According to r²SCAN, Si(111) covered by NbPd3 has an areal energy density of the interface of -0.27 J m⁻². At the r²SCAN level, Ge(110) covered by IrO2 shows an areal energy density of the interface of -1.94 J m⁻². According to r²SCAN, GaN(000-1) covered by Zr3Au has an areal energy density of the interface of -0.95 J m⁻². At the r²SCAN level, Ga2AsP(110) covered by CoAl shows an areal energy density of the interface of 1.51 J m⁻². According to r²SCAN, Cd2SeTe(001) covered by ScSn2 has an areal energy density of the interface of -0.55 J m⁻². According to r²SCAN, AlP(001) covered by Gd3Si5 has an areal energy density of the interface of 0.43 J m⁻². At the r²SCAN level, Si(100) covered by Hf2Si, with Mo segregated at the interface shows an areal energy density of the interface of 0.99 J m⁻². At the r²SCAN level, GaN(0001) covered by V2H shows an areal energy density of the interface of -0.15 J m⁻². According to r²SCAN, AlGaN2(0001) covered by RhSb has an areal energy density of the interface of 2.13 J m⁻². At the r²SCAN level, BP(110) covered by Ta3Au shows an areal energy density of the interface of 0.68 J m⁻². At the r²SCAN level, AlGaAs2(001) covered by Hf2Pd shows an areal energy density of the interface of 0.42 J m⁻². At the r²SCAN level, 4H-SiC(000-1) covered by Pd2Si shows an areal energy density of the interface of 1.85 J m⁻². According to r²SCAN, ZnO(10-10) covered by HfIr3 has an areal energy density of the interface of -0.36 J m⁻². At the r²SCAN level, ZnO(0001) covered by TaCr2 shows an areal energy density of the interface of -2.10 J m⁻². According to r²SCAN, Si(100) covered by Ta2Si, with S segregated at the interface has an areal energy density of the interface of 1.28 J m⁻². At the r²SCAN level, BAs(001) covered by ScAl3 shows an areal energy density of the interface of 0.73 J m⁻². According to r²SCAN, Ti5Si3 on CdSe(10-10) has an areal energy density of the interface of 0.45 J m⁻². At the r²SCAN level, BAs(001) covered by Dy shows an areal energy density of the interface of -1.88 J m⁻². According to r²SCAN, InP(100) covered by YPt3 has an areal energy density of the interface of -0.11 J m⁻². At the r²SCAN level, α-Ga2O3(0001) covered by Zr5Pb3 shows an areal energy density of the interface of -3.47 J m⁻². At the r²SCAN level, Si(100) covered by Nb5Si3, with Al segregated at the interface shows an areal energy density of the interface of 1.46 J m⁻². At the r²SCAN level, AlSb(001) covered by TiB2 shows an areal energy density of the interface of 2.06 J m⁻². At the r²SCAN level, GaN(0001) covered by ScAg4 shows an areal energy density of the interface of 1.41 J m⁻². At the r²SCAN level, Si(100) covered by LuSi, with In segregated at the interface shows an areal energy density of the interface of 1.15 J m⁻².